Within r2SCAN meta-GGA, the (100) facet of CrHf2N4Ti [I-4m2, No. 119] (8.8 Å thick film) is found to have a net magnetic moment of 0.4 μB/atom.
The (101) facet of Ge2LaNi4 [I4/mcm, No. 140] (13.1 Å thick film) was studied in optPBE-vdW, where its work function equals 3.8 eV.
Within DFT (PBEsol), a neutral Rh-on-Al antisite (8-fold site) in RhAl3 [P42/mnm] (32-atom cell) is found to have a density of states within about 0.4 eV of the Fermi level of 0.253 states/eV per atom.
A (0001)-oriented slab of Al3Cr (approximately 9 Å thick, with In on the outermost Al sites) was studied in HSE12s, where its theoretical band gap equals 0.0 eV.
Within DFT (PBEsol), double perovskite GaO6Sr2Ta [Fm-3m, No. 225] is found to have a theoretical widest gap near the Fermi level of 3.996 eV and a theoretical gap between filled and empty levels of 3.996 eV.
Within DFT (PBEsol), the (110) facet of GePd2Si [P4mm, No. 99] (14.5 Å thick film) (remark: doubtful) is found to have a work function of 4.7 eV.
Within HISS, the (010) facet of N6ScY5 [C2/m, No. 12] (5.1 Å thick film) is found to have an electron affinity of 2.2 eV.
Within r2SCAN meta-GGA, substitutional rhenium on the tantalum site (site 1 of 2) in BiO4Ta [P-1, No. 2] (on 1 of 4 sublattice sites) is found to have a lattice constant a of 5.591 Å, a lattice constant b of 7.722 Å, a lattice constant c of 7.732 Å, a mean distance from the doped site to its 6 nearest neighbours of 1.951 Å and a change in volume per atom of -0.768 %.
Within DFT (PBEsol), CuFe2Hf3 [P4/mmm, No. 123] is found to have a density of states within about 0.4 eV of the Fermi level of 0.706 states/eV per atom.
Co5FePt4 [Amm2, No. 38] was studied in PET-OMat-S (machine-learned potential), where its volume equals 13 Å³/atom.
Within HSE06 hybrid DFT, the (001) surface of Ni6Cu5Al [Immm] (5.3 Å film) is found to have a work function of 4.7 eV.
A neutral rubidium antisite on the potassium site in AuKRbSb [Ama2, No. 40] (cell size N_atoms = 32) was studied in HISS, where its theoretical widest gap near the Fermi level equals 1.668 eV and its theoretical gap between filled and empty levels equals 1.668 eV.
Within r2SCAN meta-GGA, CaNaP [F-43m, No. 216] is found to have a mean electron effective mass of 0.66 m_e.
A neutral molybdenum-site vacancy in FeKMo2O8 [P-3, No. 147] (36-atom supercell, elemental reference states) was studied in HSE06 hybrid DFT (remark: doubtful: two programs disagree under PBEsol), where its formation energy equals 11.6 eV.
Within DFT (PBEsol), AlIn3N8Sc4 [R3m, No. 160] is found to have an elastic constant C13 of 101.8 GPa, an elastic constant C33 of 397.1 GPa, an elastic constant C44 of 104.9 GPa and a Poisson's ratio (Hill average) of 0.253.
Within DFT (PBEsol), the (110) surface of Sc2NiGa [P4/mmm] (6.8 Å film) is found to have a surface energy of 1.5 J/m2.
The (110) facet of Ag2MgSe4Te [Imma, No. 74] (11.1 Å thick film) was studied in r2SCAN meta-GGA, where its theoretical band gap equals 0.0 eV.
A neutral zinc-site vacancy (site 3 of 4) in Cd3O7Zn4 [R3m, No. 160] (cell size N_atoms = 42) was studied in r2SCAN meta-GGA, where its mean outward shift of the defect site's first shell of neighbours equals 0.475 Å and its largest shift of a host atom equals 0.579 Å.
Within r2SCAN meta-GGA, MoNi2 [Cmcm, No. 63] is found to have a volume of 12 Å³/atom.
A neutral molybdenum antisite on the tantalum site (next to 8 Ta) in MoTa7 [Im-3m, No. 229] (32-atom simulation cell, Ta-rich chemical potentials) was studied in DFT (PBEsol), where its formation energy equals -0.2 eV.
Substitutional iron on the nickel site in double perovskite La2NiO6Ru (on 1 of 4 sublattice sites) was studied in DFT (PBEsol), where its substitution energy equals -0.9 eV.
Within r2SCAN meta-GGA, substitutional tin on the gallium site (site 3 of 4) in Ga9Mg2Zn [P4/mmm, No. 123] (on 1 of 18 sublattice sites) (remark: doubtful: the cells may differ in a second way, such as a distortion that only some of them made, so their differences needn't come from the stated change) is found to have a lattice constant a of 4.148 Å, a lattice constant c of 12.68 Å, a mean distance from the doped site to its 12 nearest neighbours of 3.065 Å and a change in volume per atom of 3.848 %.
The (010) facet of F2O3Sr4 [C2/m, No. 12] (3.6 Å thick film) was studied in r2SCAN meta-GGA, where its ionization energy equals 3.4 eV.
Within HSE06 hybrid DFT, a neutral Pd-on-In antisite in Pd2Au3In3 [P31m] (24-atom cell) is found to have a density of states within about 0.4 eV of the Fermi level of 0.262 states/eV per atom.
Within DFT (PBEsol), the (100) facet of Cl2CuFK [I4/mcm, No. 140] (7.0 Å thick film) is found to have a density of states within about 0.2 eV of the Fermi level of 0.190 states/eV per atom.
Hf5RhSb2 [I4/mcm, No. 140] was studied in SOGGA, where its density of states within about 0.4 eV of the Fermi level equals 0.983 states/eV per atom.
Within WC, the (110) facet of CoGaMo [F-43m, No. 216] (7.9 Å thick film) is found to have a work function of 4.5 eV.
Within DFT (PBEsol), the (100) facet of AuSbSn3 [P2_1/c, No. 14] (9.6 Å thick film) is found to have a surface energy of 0.3 J/m2.
O5RhW [Pmma, No. 51] was studied in r2SCAN meta-GGA, where its formation energy equals -1.5 eV/atom.
Substitutional tungsten on the molybdenum site (next to 2 Mo and 6 Ta) in Mo5Ta3 [P4/mmm, No. 123] (on 1 of 20 sublattice sites) was studied in r2SCAN meta-GGA, where its substitution energy equals 0.1 eV.
Within DFT (PBEsol), substitutional antimony on the silicon site in Li4Pt3Si [R32, No. 155] (on 1 of 4 sublattice sites) is found to have a density of states within about 0.4 eV of the Fermi level of 0.269 states/eV per atom.
GeIn3O6 [Cmc2_1, No. 36] was studied in r2SCAN meta-GGA, where its lattice constant a equals 8.676 Å, its lattice constant b equals 10.66 Å and its lattice constant c equals 5.595 Å.